Simulation summary

Al3Hf (No. 139), suspended 0.47 nm diameter [100]-oriented nanowire, D0₂₂ structure, 4 atoms per repeat, Al3Hf, 300 K, current along the wire axis by PBEsol on rescaled r²SCAN geometries (remark: not checked against measurements; functionals differ widely on its moments) => conductance in the ballistic limit (Fermi energy shifted by -0.2 eV) 3.75 G₀, conductance in the ballistic limit (Fermi energy shifted by -0.1 eV) 3.65 G₀, conductance in the ballistic limit (Fermi energy shifted by +0.1 eV) 2.68 G₀, conductance in the ballistic limit (Fermi energy shifted by +0.2 eV) 1.64 G₀
zirconium trialuminide (Al3Zr) (No. 139), suspended 1.15 nm diameter [100]-oriented nanowire, D023, Al18Zr6 per 24-atom repeat, 300 K, conduction along the wire by PBEsol on rescaled r²SCAN geometries (remark: not checked against measurements; functionals differ widely on its moments) => ballistic conductance Gb 4.23 G₀, Sharvin conductance per unit area 0.319 ×10¹⁵ S/m², ballistic conductance per unit area relative to bulk 0.723, CRTA conductivity divided by the bulk value at identical τ 0.234
nickel monoaluminide (NiAl) (No. 221), suspended 1.92 nm diameter [111]-oriented nanowire, periodic Al61Ni61 cell of 122 atoms, current parallel to the wire, at 300 K by r²SCAN (remark: not checked against measurements) => ballistic conductance Gb 29.2 G₀, Sharvin conductance per unit area 0.784 ×10¹⁵ S/m², ballistic conductance per unit area relative to bulk 0.725, CRTA conductivity divided by the bulk value at identical τ 0.457
ruthenium monoaluminide (RuAl) (No. 221), suspended 1.83 nm diameter [110]-oriented nanowire, periodic Al42Ru42 cell of 84 atoms, current parallel to the wire, at 300 K by PBEsol on rescaled r²SCAN geometries (remark: not checked against measurements; functionals differ widely on its moments; the k-mesh may miscount a channel) => ballistic conductance Gb 16.2 G₀, Sharvin conductance per unit area 0.476 ×10¹⁵ S/m², ballistic conductance per unit area relative to bulk 0.347, CRTA conductivity divided by the bulk value at identical τ 0.112, fraction of the ballistic conductance carried by the more conductive spin channel 50 %